Relaxed structures from a DFT study of these cases:
- a Si dangling bond (backed by three N) with added OH near the interface of Si3N4 on the polar faces of Al0.25Ga0.75N
- a Si dangling bond (backed by three N) near the interface of Si3N4 on the polar faces of Al0.25Ga0.75N

They can include metastable forms and reference structures, such as a clean host or a free molecule. Learned potentials proposed many of the starting structures, and made any amorphous part.

A periodic cell (Al20Ga55H21N146OSi50), relaxed in r2SCAN:
293
Lattice="11.4786 0 0 -0.4415 11.4701 0 -0.3003 -0.2072 23.7841" pbc="T T T"
H 7.283 10.293 0.02
N 10.196 1.203 0.472
N 0.042 6.631 0.537
N 9.17 4.41 0.681
N 6.99 1.975 0.78
N 3.829 2.712 0.832
N 0.748 3.525 0.834
N 6.096 5.004 0.789
N 2.127 8.9 0.84
N 10.562 9.68 0.817
N 4.302 11.08 0.773
N 1.634 0.416 0.943
N 3.113 5.812 0.921
N 8.299 7.369 0.922
N 5.248 8.06 0.959
N 7.472 10.419 1.004
Ga 8.74 2.496 1.241
Ga 10.137 7.857 1.327
Al 9.251 10.969 1.31
Ga 6.538 0.271 1.417
Ga 3.358 0.891 1.436
Al 0.405 1.68 1.35
Ga 5.688 3.173 1.41
Ga 2.582 4.104 1.447
Ga 10.949 4.873 1.397
Ga 1.795 7.049 1.369
Al 0.838 10.187 1.41
Ga 7.836 5.569 1.454
Al 4.775 6.274 1.454
Ga 3.902 9.337 1.504
Ga 6.993 8.635 1.562
N 9.228 10.939 3.229
N 0.358 1.756 3.267
N 8.789 2.515 3.25
N 10.963 4.846 3.308
N 10.103 7.841 3.288
N 0.86 10.075 3.321
N 6.527 0.204 3.367
N 3.49 0.954 3.382
N 5.661 3.316 3.362
N 2.577 4.06 3.395
N 7.825 5.547 3.374
N 4.822 6.324 3.377
N 1.738 7.11 3.366
N 3.894 9.323 3.428
N 6.954 8.614 3.467
Ga 1.683 0.445 3.917
Ga 10.098 1.242 3.939
Ga 6.998 2.009 3.933
Al 3.042 5.828 3.929
Ga 10.546 9.649 3.927
Ga 3.899 2.753 3.987
Ga 0.805 3.519 3.961
Ga 9.202 4.285 3.952
Al 6.086 5.053 3.977
Ga -0.032 6.609 3.987
Ga 8.336 7.341 3.982
Al 5.216 8.078 4.014
Al 2.136 8.856 3.996
Ga 7.457 10.437 3.972
Ga 4.344 11.145 4.035
N 1.692 0.459 5.89
N 10.097 1.227 5.892
N 6.988 1.956 5.902
N 3.893 2.75 5.929
N 0.775 3.544 5.916
N 9.253 4.298 5.901
N 6.106 5.041 5.861
N 2.997 5.843 5.851
N -0.03 6.558 5.939
N 8.337 7.358 5.917
N 5.191 8.128 5.894
N 2.162 8.851 5.897
N 10.535 9.651 5.879
N 7.422 10.457 5.923
N 4.369 11.13 5.986
Al 6.547 0.213 6.533
Ga 8.762 2.498 6.513
Ga 5.668 3.257 6.533
Ga 2.568 4.05 6.524
Al 10.983 4.801 6.52
Ga 7.874 5.555 6.498
Ga 4.774 6.319 6.519
Al 1.72 7.095 6.493
Ga 10.114 7.873 6.532
Ga 6.977 8.643 6.503
Al 3.892 9.365 6.523
Ga 0.83 10.145 6.548
Ga 9.212 10.916 6.542
Ga 3.452 0.963 6.562
Ga 0.385 1.738 6.556
N 6.536 0.215 8.436
N 10.992 4.79 8.416
N 7.826 5.552 8.433
N 1.725 7.095 8.381
N 6.945 8.625 8.447
N 3.921 9.329 8.412
N 3.421 1.001 8.525
N 0.417 1.7 8.527
N 8.757 2.501 8.454
N 5.63 3.283 8.491
N 2.61 4.006 8.484
N 4.827 6.315 8.476
N 10.107 7.91 8.473
N 0.846 10.191 8.521
N 9.212 10.914 8.493
Ga 9.2 4.311 9.029
Ga -0.039 6.602 9.027
Ga 8.315 7.359 9.014
Al 5.221 8.09 9.028
Ga 10.087 1.235 9.11
Ga 6.98 1.998 9.092
Al 3.898 2.756 9.102
Ga 0.841 3.516 9.133
Al 6.107 5.032 9.05
Ga 3.02 5.814 9.089
Ga 2.153 8.857 9.112
Ga 7.428 10.408 9.083
Ga 4.308 11.134 9.065
Al 1.717 0.453 9.168
Ga 10.559 9.693 9.19
N 6.128 5.001 10.943
N -0.018 6.642 10.948
N 8.343 7.381 10.922
N 5.21 8.087 10.915
N 3.902 2.764 11.001
N 9.194 4.313 10.951
N 2.964 5.841 11.036
N 7.43 10.411 11.045
N 4.261 11.049 11.005
N 1.686 0.454 11.094
N 10.067 1.296 11.054
N 7.039 1.981 11.063
N 0.816 3.495 11.132
N 2.178 8.806 11.079
N 10.557 9.755 11.208
Ga 10.966 4.867 11.527
Ga 6.463 0.167 11.588
Al 8.785 2.579 11.579
Ga 5.669 3.229 11.629
Ga 7.859 5.621 11.582
Ga 4.782 6.273 11.555
Ga 10.098 7.901 11.601
Ga 6.982 8.596 11.561
Al 3.927 9.268 11.605
Ga 3.475 0.969 11.71
Al 0.35 1.706 11.654
Al 1.669 7.071 11.675
Ga 2.603 4.057 11.78
Ga 9.129 11.026 11.756
Ga 0.942 10.117 11.867
H 0.225 1.507 13.231
H 3.72 1.126 13.288
N 6.09 0.011 13.419
N 8.941 2.947 13.385
N 6.978 8.284 13.448
N 10.791 5.203 13.453
N 8.072 5.772 13.497
N 5.003 6.112 13.452
N 1.392 7.153 13.545
N 9.99 7.819 13.494
N 4.055 8.696 13.553
N 5.573 3.144 13.723
N 2.949 4.275 13.653
N 9.019 -0.001 13.801
N 1.569 9.833 13.812
H 6.545 3.395 13.94
H -0.02 4.535 13.872
Si 9.145 4.567 13.934
H 4.259 9.63 13.948
Si 8.393 7.417 14.005
Si 5.487 7.621 14.04
Si -0.215 6.843 14.115
Si 4.551 4.657 14.207
H 0.435 2.648 14.292
Si 2.379 8.346 14.312
Si 5.6 1.346 14.444
H 9.316 10.973 14.353
Si 6.953 11.187 14.481
Si 8.835 1.723 14.565
N 0.545 3.387 15
N 7.255 1.388 15.142
Si 2.167 3.896 15.113
Si 0.889 10.605 15.106
N 1.519 0.807 15.372
N 10.664 10.649 15.532
N 9.198 4.322 15.603
N 3.365 2.739 15.704
N 8.463 7.86 15.712
N 4.655 0.468 15.768
N 10.089 1.837 15.769
N 5.687 7.659 15.752
N 6.584 10.182 15.785
N 4.704 4.836 15.939
N -0.385 6.796 15.868
Si 10.611 3.458 16.027
N 2.8 8.05 16
Si -0.106 0.81 16.134
Si 3.017 1.178 16.138
H 9.04 5.117 16.208
N 1.942 5.255 16.234
Si 7.034 8.594 16.291
Si 9.804 7.589 16.748
Si 4.365 7.933 16.738
N 1.28 10.026 16.747
Si 4.532 3.347 16.837
Si 5.265 10.869 16.776
H 6.421 2.075 16.929
Si 3.434 5.394 17.04
Si 0.496 5.751 17.002
Si -0.37 10.202 17.152
Si 2.504 9.168 17.448
N 4.239 9.58 17.377
N 11.07 4.209 17.468
N 5.692 2.373 17.584
H 6.816 6.051 17.684
N 2.588 1.351 17.786
N 10.301 8.917 17.796
N -0.149 0.32 17.861
N 9.402 6.436 17.94
N 4.044 6.702 17.935
N 6.852 0.128 18.03
N 3.476 4.007 18.046
N 7.088 8.777 18.002
H 2.03 0.614 18.191
N 0.612 6.738 18.445
H 8.734 2.142 18.512
Si 7.929 5.999 18.646
Si 7.372 10.367 18.732
Si 2.663 2.732 18.787
Si 10.054 3.889 18.908
Si 5.916 1.284 19.012
N 9.636 2.209 18.977
N 8.35 4.437 19.205
Si 10.569 6.513 19.225
N 2.099 8.851 19.185
Si 10.357 0.688 19.275
N 8.977 10.674 19.36
Si 10.108 9.297 19.499
Si 4.284 6.284 19.647
Si 6.5 8.135 19.561
N 4.976 -0.061 19.808
N 1.293 3.027 19.822
Si 1.609 7.269 19.794
N 10.925 4.978 19.934
N 3.806 2.302 19.973
N 5.418 4.889 19.972
N 2.58 5.872 20.148
N 7.494 6.871 20.095
N 4.885 7.944 20.077
N 6.403 2.483 20.24
N 9.9 7.77 20.172
N 6.641 9.76 20.17
Si 7.087 4.07 20.289
N 2.136 0.318 20.361
Si 1.713 10.063 20.433
Si 1.118 4.652 20.468
N -0.032 9.889 20.457
Si 3.769 0.742 20.646
Si 4.89 3.369 20.602
Si 4.78 9.736 20.647
Si 1.12 1.595 20.907
N 10.98 0.94 20.997
H -0.392 10.701 20.974
Si 8.688 7.38 21.321
N 0.705 7.368 21.417
H 0.165 8.233 21.376
N 3.134 9.868 21.526
Si 7.256 10.097 21.77
N 8.359 0.288 22.013
N 7.308 4.38 22.043
N 0.771 4.829 22.182
N 9.54 6.034 22.217
N 8.213 8.758 22.174
H 7.554 0.832 22.344
N 4.059 0.932 22.327
N 4.497 3.629 22.264
N 5.526 10.146 22.256
Si 9.797 1.261 22.37
N 1.656 2.293 22.396
N 10.087 3.044 22.375
H 4.254 6.266 22.353
Si -0.168 6.243 22.5
O 5.216 6.251 22.455
Si 8.937 4.419 22.692
Si 5.731 4.725 22.83
Si 4.045 10.819 22.806
Si 3.411 2.399 22.896
Si 0.358 3.351 22.894
H 1.904 8.68 23.603
H 10.207 9.45 23.576
H 7.931 7.32 23.695
H 5.014 7.865 23.723

A periodic cell (Al20Ga55H21N146OSi50, charge +1, net moment 1 μB), relaxed in r2SCAN:
293
Lattice="11.4786 0 0 -0.4415 11.4701 0 -0.3003 -0.2072 23.7841" pbc="T T T"
H 7.266 10.295 0.022
N 10.192 1.203 0.472
N 0.04 6.634 0.541
N 9.171 4.41 0.681
N 6.985 1.978 0.782
N 3.829 2.719 0.835
N 0.748 3.523 0.839
N 6.088 5.011 0.783
N 2.119 8.903 0.843
N 10.556 9.682 0.818
N 4.297 11.087 0.776
N 1.63 0.42 0.942
N 8.294 7.37 0.926
N 3.092 5.805 0.987
N 5.227 8.062 0.971
N 7.463 10.419 1.005
Ga 8.735 2.498 1.245
Ga 10.128 7.861 1.33
Al 9.242 10.968 1.311
Ga 6.535 0.275 1.425
Ga 3.354 0.896 1.438
Al 0.396 1.679 1.355
Ga 5.686 3.182 1.411
Ga 10.946 4.873 1.403
Ga 1.774 7.064 1.386
Al 0.831 10.191 1.412
Ga 2.569 4.08 1.468
Ga 7.832 5.572 1.456
Al 4.777 6.277 1.46
Ga 3.891 9.343 1.51
Ga 6.98 8.633 1.558
N 9.221 10.937 3.23
N 0.353 1.755 3.27
N 8.785 2.514 3.253
N 10.96 4.845 3.313
N 10.097 7.841 3.291
N 0.854 10.077 3.322
N 6.522 0.204 3.373
N 3.484 0.955 3.384
N 5.657 3.316 3.365
N 2.571 4.056 3.409
N 7.819 5.544 3.376
N 4.815 6.321 3.382
N 1.732 7.111 3.375
N 3.887 9.326 3.434
N 6.946 8.612 3.466
Ga 1.678 0.445 3.921
Ga 10.092 1.24 3.941
Ga 6.994 2.009 3.935
Al 3.037 5.827 3.936
Ga 10.54 9.649 3.928
Ga 3.899 2.75 3.994
Ga 0.796 3.516 3.969
Ga 9.197 4.284 3.954
Al 6.082 5.051 3.981
Ga -0.041 6.608 3.993
Ga 8.328 7.341 3.982
Al 5.209 8.078 4.016
Al 2.13 8.86 4.002
Ga 7.451 10.434 3.973
Ga 4.339 11.146 4.039
N 1.688 0.458 5.894
N 10.092 1.225 5.895
N 6.983 1.955 5.907
N 3.889 2.748 5.936
N 0.77 3.541 5.924
N 9.248 4.296 5.904
N 6.101 5.039 5.866
N 2.991 5.84 5.858
N -0.036 6.555 5.944
N 8.332 7.356 5.918
N 5.184 8.125 5.898
N 2.156 8.849 5.903
N 10.53 9.649 5.881
N 7.417 10.454 5.925
N 4.363 11.128 5.991
Al 6.542 0.21 6.533
Ga 8.757 2.495 6.513
Ga 5.665 3.255 6.536
Ga 2.563 4.047 6.527
Al 10.977 4.799 6.523
Ga 7.869 5.554 6.498
Ga 4.769 6.317 6.52
Al 1.714 7.093 6.496
Ga 10.108 7.872 6.531
Ga 6.972 8.64 6.502
Al 3.887 9.363 6.524
Ga 0.824 10.143 6.549
Ga 9.206 10.914 6.541
Ga 3.447 0.96 6.565
Ga 0.379 1.734 6.558
N 6.532 0.211 8.439
N 10.987 4.787 8.421
N 7.821 5.549 8.436
N 1.721 7.09 8.388
N 6.94 8.621 8.449
N 3.916 9.325 8.416
N 3.416 0.997 8.531
N 0.413 1.696 8.533
N 8.754 2.497 8.457
N 5.626 3.278 8.498
N 2.606 4.001 8.492
N 4.821 6.31 8.483
N 10.102 7.907 8.475
N 0.842 10.188 8.525
N 9.208 10.911 8.494
Ga 9.194 4.307 9.027
Al 6.103 5.028 9.049
Ga -0.045 6.599 9.026
Ga 8.31 7.356 9.011
Al 5.217 8.087 9.027
Ga 10.083 1.231 9.109
Ga 6.978 1.992 9.088
Al 3.894 2.749 9.1
Ga 0.833 3.512 9.129
Ga 3.015 5.809 9.088
Ga 2.148 8.854 9.11
Ga 7.425 10.403 9.078
Ga 4.304 11.129 9.062
Al 1.712 0.449 9.17
Ga 10.554 9.688 9.184
N 6.124 4.997 10.948
N 8.338 7.376 10.923
N 5.205 8.081 10.918
N 3.899 2.756 11.009
N 9.188 4.308 10.953
N -0.023 6.638 10.951
N 7.428 10.405 11.043
N 4.258 11.043 11.006
N 1.683 0.45 11.101
N 10.066 1.292 11.057
N 7.035 1.974 11.065
N 0.813 3.492 11.139
N 2.96 5.831 11.05
N 2.173 8.799 11.082
N 10.553 9.749 11.207
Ga 10.958 4.864 11.523
Ga 4.782 6.269 11.548
Ga 6.463 0.158 11.58
Al 8.783 2.574 11.578
Ga 5.671 3.224 11.615
Ga 7.859 5.617 11.577
Ga 10.091 7.898 11.596
Ga 6.979 8.593 11.556
Al 3.921 9.262 11.601
Ga 3.473 0.955 11.71
Al 0.346 1.702 11.657
Al 1.661 7.066 11.672
Ga 9.129 11.019 11.748
Ga 2.601 4.043 11.752
Ga 0.933 10.111 11.86
H 0.225 1.525 13.239
H 3.733 1.125 13.291
N 6.099 -0.003 13.415
N 8.93 2.944 13.387
N 6.968 8.281 13.447
N 10.774 5.202 13.451
N 8.055 5.769 13.5
N 4.987 6.108 13.458
N 9.982 7.815 13.492
N 1.394 7.128 13.554
N 4.047 8.689 13.555
N 5.58 3.136 13.741
N 2.974 4.253 13.68
N 9.026 -0.008 13.801
N 1.556 9.816 13.815
H 6.56 3.377 13.935
H -0.039 4.533 13.866
Si 9.131 4.564 13.935
H 4.25 9.625 13.946
Si 8.385 7.415 14.005
Si 5.479 7.627 14.042
Si -0.229 6.838 14.116
Si 4.598 4.65 14.229
H 0.437 2.663 14.29
Si 2.374 8.339 14.316
Si 5.622 1.331 14.433
H 9.327 10.967 14.35
Si 6.963 11.172 14.477
Si 8.84 1.715 14.561
N 0.534 3.404 15.001
N 7.262 1.375 15.142
Si 0.886 10.6 15.107
Si 2.133 3.933 15.151
N 1.523 0.806 15.367
N 10.664 10.653 15.534
N 9.185 4.325 15.606
N 3.328 2.778 15.723
N 8.456 7.859 15.712
N 4.654 0.49 15.757
N 10.091 1.841 15.768
N 5.681 7.655 15.753
N 6.579 10.177 15.784
N -0.394 6.799 15.869
Si 10.597 3.466 16.032
N 4.722 4.841 15.953
N 2.799 8.05 16.006
Si -0.108 0.811 16.135
Si 3.02 1.179 16.122
H 9.025 5.122 16.208
N 1.942 5.281 16.248
Si 7.029 8.59 16.293
Si 4.364 7.944 16.741
N 1.278 10.028 16.749
Si 9.795 7.592 16.752
Si 5.267 10.875 16.773
H 6.427 2.074 16.922
Si 4.552 3.362 16.852
Si 3.439 5.411 17.049
Si 0.482 5.768 17.011
Si -0.373 10.204 17.155
N 4.237 9.59 17.376
N 11.071 4.218 17.467
Si 2.5 9.172 17.455
N 5.696 2.37 17.577
H 6.806 6.051 17.702
N 2.598 1.368 17.775
N 10.29 8.923 17.794
N -0.141 0.324 17.862
N 9.393 6.44 17.947
N 4.05 6.713 17.942
N 6.85 0.128 18.025
N 3.484 4.011 18.041
N 7.081 8.775 18.004
H 1.977 0.655 18.137
N 0.598 6.759 18.444
H 8.752 2.143 18.493
Si 7.925 5.994 18.657
Si 7.37 10.369 18.733
Si 2.664 2.738 18.798
Si 10.063 3.891 18.912
Si 5.916 1.279 19.012
N 9.645 2.211 18.976
N 8.356 4.429 19.197
Si 10.562 6.52 19.232
N 2.11 8.852 19.189
Si 10.362 0.691 19.282
N 8.975 10.68 19.358
Si 10.107 9.303 19.5
Si 6.508 8.134 19.561
Si 4.26 6.268 19.651
N 4.976 -0.052 19.804
N 1.289 3.032 19.818
Si 1.6 7.274 19.797
N 10.929 4.984 19.935
N 3.809 2.317 19.978
N 5.42 4.906 20
N 2.558 5.858 20.113
N 7.498 6.87 20.109
N 4.906 7.904 20.133
N 6.397 2.476 20.227
N 9.899 7.779 20.176
N 6.634 9.761 20.17
Si 7.12 4.033 20.296
N 2.141 0.331 20.353
N -0.026 9.896 20.447
Si 1.718 10.074 20.429
Si 1.121 4.658 20.472
Si 4.896 3.379 20.617
Si 3.772 0.752 20.651
Si 4.783 9.758 20.66
Si 1.124 1.601 20.911
N 10.986 0.941 20.998
H -0.387 10.706 20.969
Si 8.699 7.387 21.334
N 0.708 7.373 21.415
H 0.17 8.24 21.376
N 3.139 9.891 21.522
H 5.608 6.747 21.674
Si 7.262 10.11 21.772
N 8.362 0.299 22.009
N 7.351 4.308 22.033
N 0.779 4.837 22.187
N 9.546 6.036 22.218
N 8.215 8.769 22.17
N 4.074 0.953 22.327
N 4.52 3.664 22.273
N 5.53 10.162 22.257
H 7.56 0.841 22.353
Si 9.804 1.263 22.379
N 1.671 2.306 22.392
N 10.112 3.043 22.378
Si -0.163 6.248 22.507
O 5.526 6.337 22.547
Si 8.96 4.408 22.692
Si 5.789 4.745 22.822
Si 4.049 10.838 22.814
Si 3.428 2.424 22.899
Si 0.371 3.355 22.9
H 1.9 8.675 23.606
H 10.201 9.453 23.578
H 7.911 7.302 23.699
H 4.973 7.832 23.734

A periodic cell (Al20Ga55H21N146OSi50, charge +2), relaxed in r2SCAN:
293
Lattice="11.4786 0 0 -0.4415 11.4701 0 -0.3003 -0.2072 23.7841" pbc="T T T"
H 7.263 10.296 0.02
N 10.193 1.202 0.47
N 0.038 6.635 0.539
N 9.171 4.41 0.679
N 6.985 1.978 0.794
N 3.829 2.72 0.834
N 0.745 3.525 0.839
N 6.086 5.01 0.78
N 2.119 8.905 0.838
N 10.556 9.684 0.813
N 4.296 11.088 0.777
N 8.292 7.37 0.923
N 1.632 0.426 0.967
N 3.089 5.805 0.991
N 5.226 8.064 0.967
N 7.462 10.419 1.002
Ga 8.738 2.501 1.248
Ga 10.124 7.862 1.332
Al 9.24 10.966 1.313
Ga 6.535 0.27 1.431
Ga 3.37 0.901 1.448
Al 0.384 1.692 1.361
Ga 5.684 3.189 1.415
Ga 10.943 4.877 1.405
Ga 1.769 7.068 1.389
Al 0.827 10.179 1.414
Ga 2.565 4.077 1.47
Ga 7.832 5.573 1.456
Al 4.781 6.281 1.459
Ga 3.892 9.342 1.512
Ga 6.979 8.632 1.559
N 8.786 2.514 3.25
N 9.222 10.938 3.228
N 0.354 1.755 3.27
N 10.96 4.846 3.313
N 10.098 7.843 3.289
N 0.855 10.082 3.319
N 6.522 0.206 3.373
N 3.483 0.957 3.386
N 5.658 3.316 3.364
N 2.571 4.059 3.408
N 7.82 5.545 3.374
N 4.813 6.322 3.378
N 1.733 7.114 3.372
N 3.887 9.328 3.433
N 6.946 8.613 3.464
Ga 1.678 0.446 3.933
Ga 10.091 1.238 3.944
Ga 6.995 2.01 3.941
Al 3.038 5.83 3.941
Ga 10.538 9.65 3.931
Ga 3.9 2.754 3.998
Ga 0.796 3.519 3.973
Ga 9.196 4.286 3.957
Al 6.083 5.054 3.982
Ga -0.042 6.61 3.995
Ga 8.328 7.342 3.983
Al 5.21 8.081 4.017
Al 2.132 8.863 4.004
Ga 7.452 10.433 3.976
Ga 4.34 11.146 4.043
N 1.689 0.46 5.898
N 10.094 1.227 5.894
N 6.984 1.957 5.907
N 3.889 2.751 5.936
N 0.772 3.543 5.923
N 9.249 4.298 5.904
N 6.101 5.042 5.865
N 2.992 5.843 5.859
N -0.034 6.558 5.943
N 8.333 7.358 5.917
N 5.185 8.127 5.896
N 2.156 8.852 5.902
N 10.532 9.652 5.881
N 7.418 10.456 5.925
N 4.364 11.131 5.991
Al 6.544 0.212 6.535
Ga 8.759 2.498 6.516
Ga 5.666 3.258 6.538
Ga 2.564 4.051 6.53
Al 10.978 4.801 6.524
Ga 7.871 5.556 6.499
Ga 4.77 6.32 6.522
Al 1.715 7.096 6.498
Ga 10.109 7.874 6.532
Ga 6.973 8.642 6.503
Al 3.888 9.365 6.526
Ga 9.208 10.916 6.543
Ga 3.448 0.963 6.569
Ga 0.38 1.737 6.563
Ga 0.825 10.145 6.554
N 6.533 0.213 8.44
N 10.989 4.789 8.422
N 7.824 5.551 8.436
N 1.723 7.094 8.388
N 6.942 8.623 8.449
N 3.918 9.328 8.417
N 3.419 1.001 8.533
N 0.415 1.699 8.535
N 8.756 2.5 8.459
N 5.627 3.281 8.498
N 2.607 4.005 8.493
N 4.823 6.313 8.483
N 10.104 7.909 8.475
N 0.844 10.193 8.529
N 9.211 10.915 8.495
Ga 9.196 4.309 9.027
Al 6.105 5.031 9.047
Ga -0.044 6.601 9.025
Ga 8.312 7.359 9.01
Al 5.22 8.09 9.026
Ga 10.086 1.234 9.111
Ga 6.98 1.995 9.089
Al 3.895 2.755 9.102
Ga 0.836 3.515 9.131
Ga 3.017 5.814 9.088
Ga 2.15 8.857 9.11
Ga 7.427 10.405 9.076
Ga 4.306 11.133 9.061
Al 1.715 0.454 9.173
Ga 10.556 9.691 9.184
N 6.127 5 10.946
N 8.34 7.38 10.923
N 5.208 8.084 10.918
N 3.901 2.763 11.013
N 9.191 4.311 10.954
N 2.965 5.838 11.048
N -0.021 6.641 10.952
N 7.432 10.407 11.041
N 4.26 11.047 11.007
N 1.691 0.457 11.11
N 10.069 1.295 11.059
N 7.037 1.975 11.066
N 0.816 3.496 11.141
N 2.175 8.803 11.083
N 10.556 9.753 11.21
Ga 10.961 4.866 11.52
Ga 4.786 6.272 11.543
Ga 6.468 0.159 11.573
Al 8.784 2.576 11.577
Ga 5.675 3.228 11.615
Ga 7.861 5.62 11.569
Ga 10.094 7.901 11.591
Ga 6.982 8.597 11.554
Al 3.924 9.265 11.597
Ga 3.484 0.963 11.706
Al 0.348 1.708 11.661
Al 1.664 7.069 11.668
Ga 9.13 11.023 11.745
Ga 2.602 4.052 11.76
Ga 0.936 10.116 11.854
H 0.225 1.525 13.244
H 3.798 1.145 13.3
N 6.096 -0.015 13.409
N 8.928 2.946 13.388
N 6.97 8.287 13.45
N 10.778 5.202 13.452
N 8.061 5.776 13.497
N 5.005 6.105 13.456
N 9.983 7.809 13.491
N 1.394 7.135 13.553
N 4.049 8.687 13.556
N 5.577 3.139 13.735
N 2.968 4.273 13.677
N 9.02 -0.006 13.801
N 1.558 9.818 13.816
H 6.556 3.374 13.942
H -0.036 4.531 13.864
Si 9.135 4.564 13.934
H 4.254 9.624 13.944
Si 8.383 7.421 14.006
Si 5.482 7.628 14.04
Si -0.225 6.834 14.116
Si 4.59 4.646 14.222
H 0.434 2.66 14.29
Si 2.377 8.342 14.309
H 9.321 10.969 14.348
Si 5.592 1.326 14.409
Si 6.958 11.173 14.474
Si 8.83 1.715 14.558
N 0.535 3.398 15.005
N 7.245 1.374 15.127
Si 2.139 3.926 15.139
Si 0.881 10.597 15.107
N 1.518 0.802 15.373
N 10.658 10.649 15.534
N 9.186 4.329 15.606
N 3.329 2.768 15.725
N 8.458 7.861 15.713
N 4.647 0.479 15.757
N 10.081 1.84 15.771
N 5.683 7.652 15.754
N 6.575 10.175 15.783
N -0.39 6.798 15.871
Si 10.596 3.462 16.03
N 4.719 4.836 15.95
N 2.802 8.048 16.005
Si -0.117 0.809 16.132
Si 3.016 1.175 16.124
H 9.026 5.126 16.207
N 1.943 5.274 16.251
Si 7.029 8.589 16.291
Si 4.367 7.935 16.742
N 1.274 10.022 16.749
Si 4.546 3.355 16.845
Si 9.797 7.59 16.751
Si 5.266 10.876 16.767
H 6.419 2.064 16.918
Si 3.441 5.404 17.048
Si 0.481 5.761 17.01
Si -0.376 10.202 17.154
N 4.231 9.586 17.372
N 11.068 4.214 17.47
Si 2.495 9.168 17.456
N 5.685 2.354 17.573
H 6.805 6.047 17.701
N 2.588 1.359 17.779
N 10.291 8.919 17.797
N -0.144 0.321 17.863
N 9.394 6.44 17.95
N 4.048 6.709 17.943
N 6.845 0.122 18.025
N 3.488 4.009 18.047
N 7.078 8.773 18.003
H 1.94 0.663 18.126
N 0.599 6.752 18.447
H 8.753 2.139 18.489
Si 7.926 5.989 18.654
Si 7.368 10.366 18.733
Si 2.665 2.734 18.797
Si 10.061 3.885 18.91
Si 5.91 1.272 19.009
N 9.642 2.207 18.98
N 8.358 4.428 19.199
Si 10.563 6.518 19.233
N 2.11 8.848 19.188
Si 10.359 0.688 19.282
N 8.972 10.677 19.358
Si 10.104 9.305 19.497
Si 4.261 6.263 19.648
Si 6.509 8.132 19.559
N 4.975 -0.061 19.806
N 1.297 3.029 19.826
Si 1.602 7.27 19.797
N 10.936 4.981 19.933
N 3.816 2.307 19.97
N 5.424 4.903 19.998
N 2.559 5.855 20.117
N 7.504 6.871 20.108
N 4.908 7.898 20.133
N 6.397 2.473 20.22
N 9.897 7.778 20.178
N 6.634 9.757 20.171
Si 7.123 4.029 20.296
N 2.14 0.325 20.354
N -0.029 9.891 20.448
Si 1.717 10.069 20.43
Si 1.13 4.655 20.475
Si 3.771 0.745 20.65
Si 4.896 3.376 20.612
Si 4.784 9.751 20.663
Si 1.121 1.595 20.912
N 10.984 0.935 20.999
H -0.392 10.698 20.975
Si 8.697 7.384 21.34
N 0.699 7.368 21.409
H 0.17 8.241 21.378
N 3.137 9.886 21.523
H 5.592 6.752 21.674
Si 7.261 10.108 21.773
N 8.359 0.298 22.006
N 7.349 4.304 22.031
N 0.78 4.832 22.187
N 9.547 6.03 22.214
N 8.216 8.768 22.172
H 7.554 0.842 22.34
N 4.073 0.95 22.326
N 4.518 3.66 22.268
N 5.529 10.158 22.258
Si 9.801 1.261 22.378
N 1.666 2.294 22.399
N 10.111 3.041 22.373
Si -0.164 6.244 22.51
O 5.519 6.335 22.544
Si 8.957 4.404 22.692
Si 5.786 4.746 22.819
Si 4.049 10.834 22.816
Si 3.429 2.421 22.899
Si 0.367 3.351 22.9
H 1.903 8.673 23.601
H 10.197 9.451 23.573
H 7.908 7.303 23.697
H 4.973 7.838 23.73
